DFT results

## AlMe2(OiPr) adsorbed on amorphous SiO2 with 4.1 OH per nm², coverage 0.69 per nm², reacted: split into AlC4H10O (on O) and CH3 (on Si), 1 Al-C bond opened
RPBE-D3//r2SCAN+rVV10 results
remark: the same calculation in r2SCAN+rVV10 missed its lab check; one small patch, and a learned potential made the glass; counts from the monomer, though the vapour can be largely dimers; the surface is metastable, as it has a lower form; other products may be lower
reactive chemisorption energy, gas-phase reference (negative = exothermic): -2.07 eV

## clean W(110), C atom (in C4H10Ga; bonded to 2 H, C and Ga, and to W of the surface) of reacted GaEt3 (split into C4H10Ga (on W) and C2H5 (on W)), 0.88 nm⁻² coverage
r2SCAN on r2SCAN+rVV10 geometries results
remark: other products may be lower
Bader atomic charge q(C) in the electronic ground state: -0.42 e
net Bader charge of the core-ionized carbon atom, core-hole charge included: -1.18 e
core-hole-induced increase in the adsorbate's Bader electron count (overestimates CT): 0.65

## binding of the C5H7O2⁻ anion to [Zn(H2O)6]²⁺ yielding [Zn(C5H7O2)(H2O)4]⁺ + 2 H2O in water, ligand, in any protonation state: acetylacetonate
PBE0-D3(BJ)/SMD//B3LYP-D4 with 12 explicit outer waters results
remark: the same calculation in ωB97M-V/SMD missed its lab check; the method's mean absolute error on like measurements is 2.2 log units
log10 of the stability constant at 25 °C: 9.7

## gaseous In(C10H18NO2)2Cl (C10H18NO2 has SMILES CCOCCCN=C(C)C=C(C)[O-]), from the crystal with space group P21/c, 4 formula units per primitive cell, hypothetical packing copied from the Ga analogue
rev-vdW-DF2 results
total dipole moment μ_tot: 3.38 D
average length of the In–Cl bonds: 2.402 Å
average length of the In–O bonds: 2.140 Å
average length of the In–N bonds: 2.208 Å

## Al on Hf's site in a stack of monoclinic HfO2(010) between TiN(001) electrodes, 5.7 Å from the electrode's outer plane at interface 1, in the monoclinic HfO2, at a site bonded to 6 O, 9.4×10¹³ per cm²
DFT (r2SCAN) results
remark: one site in one model; includes another atom's leaving its site; the charge is unsure
charge state at the electrode Fermi level: -1 e

## In cluster with 6 atoms on Ru(0001), adsorbed without reacting with the surface
r2SCAN+rVV10 results
remark: this method missed its lab check; a larger cell may hold a lower, longer shape; the heaped form may be barely stable, or a saddle
energy of the heaped or upright form less the flat-lying form: 1.38 eV

## *CCHCHCHCC + *O → *CCCHCHCC + *OH on Mo(111)
harmonic transition-state theory on rev-vdW-DF2 results
remark: this method missed its lab check on barriers
log10 of the forward rate constant in site⁻¹ s⁻¹ at 200 °C and unit coverages: 0.1
log10 of the forward rate constant in site⁻¹ s⁻¹ at 300 °C and unit coverages: 2.4
log10 of the forward rate constant in site⁻¹ s⁻¹ at 400 °C and unit coverages: 4.0
common logarithm of the rate constant of the back reaction in s⁻¹ per site, at 300 °C and unit coverages: 2.2

## the gas-phase dissociation 1,4-C6H4F2⁺ → C6H3F2⁺ (SMILES Fc1[c]cc(F)cc1) + H, parent molecule: 1,4-difluorobenzene
ωB97M-V//ωB97X-D3(BJ) results
remark: not checked against measurements
fragmentation energy at 0 K: 5.10 eV

## amorphous InGaZnO_x (In/Ga/Zn molar ratio 5/1/3), In atom (bonded to 5 O; to 6 O without the defect; 3.84 Å from the defect) at an O vacancy holding one H (charge +1; as H on metal; the missing O was bonded to 3 In and 1 Zn; nearest metals In at 1.9 Å, In at 2.5 Å, In at 2.5 Å, Zn at 2.6 Å and In at 3.3 Å)
HSE06 on r2SCAN geometries results
remark: such values missed their lab check, which had only other elements; a learned potential made the glass; includes a lasting rearrangement of the glass
C_Q (e²qQ/h) of ¹¹⁵In: -220 MHz

## Si(111)-H surface (one H on each top Si atom) at an adsorbed HCl coverage of 5.2 per nm², removal of one surface atom as SiCl2(g), 1.15 nm² surface cell
RPBE//r2SCAN+rVV10 results
remark: not checked against measurements; a rebuilt layer, which a real surface needn't reach; an upper bound
energy of removal at the most favourable site found, using surface ligands where any are needed: 1.00 eV

## gas-phase reaction V(OH)3⁻ → V(OH)2⁻ + OH
ωB97M-V//ωB97X-D3(BJ) results
remark: not checked against measurements; a ground state's spin is unsure; spin-contaminated
fragmentation energy at 0 K: 4.47 eV

## the gas-phase dissociative electron attachment e⁻ + Ru(allyl)(CO) → Ru(allyl)⁻ + CO
ωB97M-V//ωB97X-D3(BJ) results
remark: not checked against measurements; a ground state's spin is unsure; spin-contaminated; lacks the spin-orbit correction
thermochemical threshold Eth(0 K): 1.69 eV

## host Hf-O bond close to the interface of an amorphous HfO2 film on amorphous In3GaZn2O8, 1.7 Å into the amorphous HfO2 from interface 1, total charge 0, reaction: among the atoms of Hf-O + H2, a step that breaks Zn-O and H-H and forms In-H, Zn-O and O-H
RPBE results
remark: one path at one site in one model; not checked against measurements
reaction energy: 0.04 eV

## amorphous Si2N2O, reaction Si-O + HF → Si-F + H-O of one molecule with one Si-O bond, at one 1.63 Å bond picked for a low transition state, with the attacked Si bonded to 3 O and 1 N, and the leaving O to 2 Si at an angle of 122° to the bond
r2SCAN on r2SCAN+rVV10 geometries results
remark: the same calculation in r2SCAN+rVV10 missed its lab check on reaction energies; a learned potential made the glass; the attacked bond doesn't fully break
ΔrE relative to the infinitely separated molecule and glass, negative if exoergic: -0.58 eV

## Sr-doped polar orthorhombic ZrO2 (Pca2₁) with Sr on 3.12% of cation sites and charge-compensating vacancies on 1.56% of O sites, (001) growth plane, 0% biaxial strain, disorder represented by a single quasi-random Zr31SrO63 supercell
r2SCAN+rVV10 results
remark: not checked against measurements
lattice parameter a: 5.281 Å
lattice constant b: 5.066 Å
unit-cell edge c: 5.106 Å

## wurtzite aluminium nitride, native nitrogen interstitial, charge -2, spin 1/2, about Cs symmetry, nucleus: Al with 4 N at 1.77 to 1.90 Å, 3.1 Å from the atom with the most spin
hybrid DFT (HSE06) results
remark: this charge is never the stable one; the sign means little, as η is near 1
e²qQ/h of ²⁷Al: -11.0 MHz
asymmetry parameter η: 0.91

## the reaction AlH(CH3)Cl* → AlHCl* + CH3* on Al/Co-terminated CoAl(110)
r2SCAN+rVV10//rev-vdW-DF2 results
remark: this method puts whole depositions too far uphill; the slab's lower magnetic state isn't used
ΔE_rxn (species adsorbed separately): -0.48 eV

## hydroxylated monoclinic ZrO2(001), with 7.5 bridging OH per nm², reaction O-H* + O-HfCl3* → (O)2HfCl2* + HCl (later ligand exchange; following O-H* + HfCl4 → O-HfCl3* + HCl; the grafted Hf is bonded to two O and one OH of the surface), 1.07 nm² cell
HSE06-D3(BJ)//r2SCAN+rVV10 results
remark: r2SCAN+rVV10 missed its lab check on barriers; a lower path may exist; the saddle may be that of another motion
barrier height: 1.99 eV
reverse activation energy from the adsorbed products: 0.13 eV
overall kinetic barrier for reaction and desorption (largest cumulative climb between any state and a later one): 2.34 eV

## B-doped Si3Ge (P-4m2, 1.5×10²¹ cm⁻³, 4.17% of Si sites substituted), ordered alloy, periodic array of neutral dopants, site beside 4 Si, at the undoped r2SCAN lattice, site symmetry -42m
DFT (r2SCAN) results
remark: not checked against measurements; another form is close in energy, and other methods may prefer it
avg. NN bond length at the B atom: 2.098 Å
B off-center displacement: 0.00 Å
mean NN distance dNN of the replaced atom (undoped host): 2.362 Å
mean Δa/a0 (free cell): -0.909 %
strain along the c axis if the cell were allowed to relax: -0.848 %
lattice strain perpendicular to the c axis upon cell relaxation: -0.940 %

## Cl⁻ formation from gaseous SnF3Cl by electron-induced ion-pair dissociation, leaving SnF3⁺
ωB97M-V//ωB97X-D3(BJ) results
remark: not checked against measurements
thermochemical threshold Eth(0 K): 10.11 eV

## dissociation of adsorbed SiCl2(CH3)2 into adsorbed SiCl(CH3)2 and Cl on Ir(111)
harmonic transition-state theory on rev-vdW-DF2 results
remark: this method missed its lab check on barriers
log₁₀ of the forward rate constant kf (s⁻¹) at 200 °C: 6.6
log₁₀ of the forward rate constant kf (s⁻¹) at 300 °C: 7.5
log₁₀ of the forward rate constant kf (s⁻¹) at 400 °C: 8.2
common logarithm of the rate constant of the back reaction in s⁻¹ per site, at 300 °C and unit coverages: -2.2
log10 of the reactive sticking coefficient at 300 °C: -4.0

## a-InGaZnO4 (cooling rate 3 K/ps), Ga atom (neighbours O at 1.84, 1.89 and 1.89 Å; nearest metal Zn at 2.95 Å; 1.84 Å from the defect) with the most spin in its sphere at an O vacancy (charge +1; the missing O was bonded to 1 Ga and 2 Zn; nearest metals Ga at 1.8 Å, Zn at 2.1 Å, Zn at 2.1 Å, Zn at 3.2 Å and Zn at 3.5 Å)
HSE06 on r2SCAN geometries results
remark: a learned potential made the glass; this form is never the stable one in HSE06
s-projected atomic spin population (PAW sphere): 0.121 electrons
p spin population ρp inside the atom's PAW sphere: 0.123 electrons
nd↑ − nd↓ in the atom's PAW sphere: 0.004 electrons

## aqueous cleavage of the In-O bond of In(OH)2(H2O)-OZn(OH)(H2O)2 (a cluster model of an oxide of In, Ga, Zn or Sn, such as IGZO or ITO) by oxalic acid, extra explicit waters: 3, etchant: 1 M, path: new group binds to the metal first
LC-ωPBE-D3(BJ)/SMD//B3LYP-D4 results
remark: this method missed its lab check; includes the metal's uptake of water; the metal may hold too few waters; forms with a further bridge, which can be much lower, were left out
Gibbs free energy of association of the separated reactants into the reactant complex at 25 °C: -70.3 kJ/mol
activation free energy from the separated reactants to the first transition state (In–O bond formation) at 25 °C: -49.6 kJ/mol
relative free energy ΔG of IM1 at 25 °C (bond still intact, new ligand other than water at the metal centre, separated reactants taken as zero): -74.9 kJ/mol
ΔG(separated reactants → transition state 2) for forming the In–O bond at 25 °C: -54.4 kJ/mol
relative Gibbs energy ΔG of INT2 (bond uncleaved, incoming non-water group bound to the metal, 25 °C, separated reactants as zero): -95.0 kJ/mol
Gibbs free energy of TS3 (In-O bond cleavage) relative to the separated reactants at 25 °C: -57.1 kJ/mol

## La_Hf–V_O complex at the 180° (010) domain wall in orthorhombic Pca2_1 HfO2, wall: locally Pbca with tetragonal pattern reversed and polar layers in register, charge: +1, defect positions: (0, 0, 0) and (0.25, -0.25, -0.25) in nonpolar parent cell, site: O (CN 3), wall area per complex: 53 Å², wall motion: O crosses cation plane
HSE06 on r2SCAN+rVV10 geometries results
remark: not checked against measurements; the defect partly reverses its neighbours; the defect changes its form as the wall passes; a layer can be half reversed, so the wall's places are only nominal; the defect's form is only metastable; a lower path may be missing; a lower form on the path isn't counted; a well on the path isn't counted; uncorrected for its images' field, which can attract the wall
domain-wall step barrier through the defect, easier direction: 1.177 eV
energy barrier for the DW to step through the point defect, hard direction of motion: 1.336 eV

## 2H-MoTe2 (P63/mmc) with Re on 4.17% of the Mo sites (5.4×10²⁰ cm⁻³), bulk layered crystal, periodic array of neutral dopants, at the undoped r2SCAN+rVV10 lattice, site symmetry mm2, no spin-orbit coupling
TASK on r2SCAN+rVV10 geometries results
remark: not checked against measurements; another form is close in energy, and other methods may prefer it
atom-projected weight of Re at the conduction band edge EC: 5.8 %
minority-minus-majority spin splitting of the conduction band minimum (CBM): 0.024 eV

## Cl⁻ formation from gaseous TaFCl2 by electron-induced ion-pair dissociation, leaving TaFCl⁺
CCSD(T)//ωB97X-D3(BJ) results
remark: not checked against measurements; a ground state's spin is unsure
thermochemical threshold Eth(0 K): 9.29 eV

## gas-phase reaction SiMe2(NMe2)2 → SiMe(NMe2)2 + Me
a collision-limit estimate on ωB97M(2)//PBE0-D3(BJ) results
remark: not checked against measurements
log10 of the upper limit to the high-pressure-limit rate constant (s⁻¹) at 200 °C: -24.0
log10 of the upper limit to the high-pressure-limit rate constant (s⁻¹) at 300 °C: -16.5
log10 of the upper limit to the high-pressure-limit rate constant (s⁻¹) at 400 °C: -11.2

## NiCp(NO) adsorbed on Al/Ni-terminated NiAl(110)
rev-vdW-DF2 results
ΔZPVE on adsorption: -0.01 eV
sum of net atomic Bader charges over the adsorbate: -1.62 e
ΔΦ (after minus before adsorption) at one adsorbate per 0.94 nm²: -0.54 eV
highest-frequency harmonic mode of the adsorbate: 3157 1/cm

## Si substituting for Ni at the coincidence interface of Pnma NiSi(010) with two sheets of graphene, substituting on the most open Ni site, one antisite atom per 1.13 nm², matched at 4:21 surface cells, rotated by 12.6°, graphene strained by 2.4% and 1%
r2SCAN+rVV10 results
remark: not checked against measurements; an idealized interface, with no sites tried inside the graphene; the antisite atom relaxes over 1 Å off that site
segregation energy relative to a substitutional site in bulk NiSi (negative = favorable segregation): -2.20 eV

## tetragonal (P42/nmc) HfO2 with Ca on 3.12% of the cation sites and compensating vacancies on 1.56% of the O sites, clamped to the polar phase's (001) plane at -2% biaxial strain, in its own lowest orientation, one quasi-random Hf31CaO63 cell
r2SCAN+rVV10 results
average QTAIM atomic charge of Ca: 1.57 e
average QTAIM atomic charge of Hf: 2.73 e
average QTAIM atomic charge of O: -1.37 e

## gas-phase dissociative electron attachment e⁻ + AlHMeCl → AlMeCl⁻ + H
PBE0-D3(BJ)//ωB97X-D3(BJ) results
remark: not checked against measurements
thermochemical threshold Eth(0 K): 1.95 eV

## gas-phase dissociative ionization e⁻ + SeH(SMe) → SeH + SMe⁺ + 2 e⁻
r2SCAN-D4//ωB97X-D3(BJ) results
remark: not checked against measurements
thermochemical threshold Eth(0 K): 11.39 eV